First-principles data

According to r2SCAN + SOC, C2H4O2N2 (space group P21/c) has an energy separation of the spin-split valence bands of 0.00 meV, a valence-band spin-splitting strength αv of 0.00 eV Å, a SOC-induced conduction-band spin splitting of 0.00 meV and a spin-splitting strength α in the conduction band of 0.00 eV Å. According to DFT-r2SCAN, Sc2PdSn (space group P21/m) has a Vzz(Pd) of 4.80 ×10²¹ V/m², a Pd-site field-gradient asymmetry parameter of 0.17, a Pd quadrupolar coupling constant CQ (absolute value) of 76.6 MHz, a frequency of the uppermost Pd NQR line of 22.8 MHz, a Vzz(Sn) of 9.89 ×10²¹ V/m² and a Sn-site field-gradient asymmetry parameter of 0.07.